DFT results

orthorhombic Mo3WSe8 [Imm2] was studied in rev-vdW-DF2, where its formation energy from the elements equals -0.65 eV atom⁻¹.